First-principles data

| compound | symmetry | functional | remark | result |
|---|---|---|---|---|
| TmCuSe₂ | P3m1 | r2SCANh | 4f levels left out | calculated bandgap energy 2.0 eV |
| LiSrAs | Pnma | vdW-DF-cx | - | calculated bandgap energy 1.1 eV |
| GaAsF₆ | R3̄ | DD-RSH-CAM with spin-orbit coupling | - | calculated minimum direct energy gap less the fundamental gap with the dielectric-dependent range-separated hybrid DD-RSH-CAM 0.19 eV |
| Ca5Si2N6 | C2/c | Boltzmann equation in r2SCAN | - | wave-like tunneling fraction of the lattice thermal conductivity at 300 K from the Boltzmann transport equation with r2SCAN 25.78 %; κ_ph anisotropy ratio (max/min, 300 K, r2SCAN-BTE) 1.30; smallest principal value of the lattice thermal conductivity tensor at 300 K from the Boltzmann transport equation with r²SCAN 2.21 W/(m·K); mode-averaged phonon linewidth normalized by frequency at 300 K with the r2SCAN meta-GGA 2.6 %; directionally averaged lattice thermal conductivity κ_L at 300 K from the r2SCAN phonon BTE 2.44 W/(m·K) |
| Ba₃Al₃N₅ | P1̄ | r2SCAN meta-GGA | - | total magnetic moment per atom 0.0 Bohr magnetons per atom |
| A15 W₃Si | - | r2SCAN meta-GGA | - | formation energy from the elements -0.1 eV/atom |
| Sc₂HfN₃ | I4/mmm | r2SCAN meta-GGA | - | incompressibility 238 GPa |
| Ti₂CN | R3̄m | r2SCAN meta-GGA | - | relative width of the superconducting gap distribution on the Fermi surface in r2SCAN, with any spin-orbit coupling correction 56 %; defect-free London length λ_L calculated with r2SCAN, including the spin-orbit correction if any 38 nm; r2SCAN superconducting coherence length in the clean limit, including any spin-orbit correction 320 nm; r2SCAN λ⟨ω²⟩ with spin-orbit correction where applied 1208 meV²; Allen-Dynes logarithmic average frequency ω_ln (r2SCAN, any SOC correction included) 42.9 meV; clean-limit depairing current density 22.2 MA/cm² |